first-order quasi-harmonic phonons in HSE06 (with r2SCAN's k-mesh correction) gives SrZn2O3 [Immm, No. 71] a degree of cancellation of the positive part of the thermal expansion by negative-γ phonon modes at room temperature with the HSE06 hybrid functional of 0.00 %, a lattice thermal expansion coefficient (1/a)(da/dT) at room temperature using HSE06 of 17.7 10⁻⁶/K, a HSE06 linear thermal expansivity parallel to b at room temperature of 31.3 10⁻⁶/K, a c-axis CTE (HSE06, 300 K) of -4.3 10⁻⁶/K, a minimum linear thermal expansion coefficient over all directions at room temperature (HSE06) of -4.3 10⁻⁶/K and a highest directional linear thermal expansivity at room temperature calculated with HSE06 of 31.3 10⁻⁶/K.

DFT-PBEsol gives Ti2CN [R-3m, No. 166] a phonon contribution to the resistivity at room temperature along the best-conducting axis of 11.69 μΩ cm, a maximum-to-minimum directional resistivity ratio of 1.02, a phonon-limited electrical resistivity at 77 K from the Ziman formula of 0.48 μΩ cm, a temperature coefficient of resistivity (TCR) due to electron-phonon scattering at room temperature of 0.509 % per K, a Drude transport lifetime τ_tr at room temperature of 10.5 fs and a DFT-PBEsol intraband plasma frequency of 6.28 eV.

DFT-r2SCAN gives Nb4Ru [C2/m] an E_form of -0.15 eV atom⁻¹.

DFT-PBEsol predicts that InGeTe [R-3m, No. 166] has a pressure coefficient of the highest zone-center phonon frequency of 3.78 cm⁻¹ per GPa, a mode Grüneisen parameter of the highest-frequency zone-center phonon of 0.35, a pressure coefficient of the highest-frequency Raman mode of 3.78 cm⁻¹ per GPa, a minimum Grüneisen parameter of zone-center modes above 50 cm⁻¹ of 0.29, a bulk modulus B under hydrostatic conditions of 23 GPa and a maximum phonon frequency ω_max at the Gamma point (no NAC) of 249 cm⁻¹.

r2SCAN+rVV10 gives NaGeN [P63mc] a rigidity modulus of 57 GPa and an E of 139 GPa.

DFT-r2SCAN predicts that K3Zn2F7 [I4/mmm] has an E_form of -2.86 eV atom⁻¹.

DFT-r2SCAN predicts that Pb2MgO5 [Cmcm] has a lattice thermal conductivity along the a axis at room temperature from the Boltzmann transport equation with r2SCAN of 5.58 W/m-K, a κ_L along b at room temperature (r2SCAN, phonon BTE) of 4.31 W/m-K, a κ_ph ∥ c (300 K, BTE, r2SCAN) of 6.07 W/m-K, a κ-weighted median phonon MFP (r2SCAN, BTE, 300 K) of 57.6 nm, a direction-averaged phonon thermal conductivity of the isotopically pure crystal at room temperature from the Boltzmann transport equation with r2SCAN of 5.33 W/m-K and a 4-phonon to total scattering rate ratio for heat-carrying modes (phonon BTE, r2SCAN, 300 K) of 14.1 %.

DFT-r2SCAN predicts that CoSb2O6 [P42/mnm] has a rigidity modulus of 98 GPa and an E of 252 GPa.

Boltzmann transport at a constant relaxation time (r2SCAN's bands fitted to HSE06's, with spin-orbit coupling) gives BiCdO3 [R3, No. 146] (temperature: 900, bands: hse06, doping: 19) a Seebeck coefficient at 900 K and an electron concentration of 10¹⁹ cm⁻³ in the constant relaxation time approximation of -493 μV/K, a m*_cond (10¹⁹ electrons/cm³, 900 K) of 1.46 mₑ, a N_v*K* for 10¹⁹ electrons/cm³ at T = 900 K of 1.1, a maximum n-type power factor at 900 K (τ = 10 fs) of 27.3 μW/(cm K²), a maximum n-type power factor along the best axis at 900 K (τ = 10 fs) of 36.2 μW/(cm K²) and a best-to-worst-axis S²σ ratio at 900 K, at the electron concentration that maximises the best-axis S²σ of 1.6.

the Bethe-Salpeter equation for an X-ray absorption spectrum (on r2SCAN's bands) predicts that CuAlGeS4 [I-4, No. 82] has a S K-edge XANES first-peak cross section (BSE) of 0.21 Mb.

r2SCAN with independent particles and HSE06's gap predicts that wolframite-type magnesium tungstate [P2/c, No. 13] (gap: HSE06, wavelength: 1000, thickness: 500) has a polarization anisotropy of the absorption onset of 0.21 eV, an α at λ = 1000 nm of 0.00 per μm, a theoretical maximum solar cell efficiency for a film 500 nm thick of 0.0 %, a high-frequency dielectric constant ε_∞ in the independent-particle approximation of 4.34 and an Abbe no. of 29.8.

HSE06, on the structure from r2SCANh gives Na2Ta4O11 [R-3c] an ε_∞ (HSE06) of 4.40.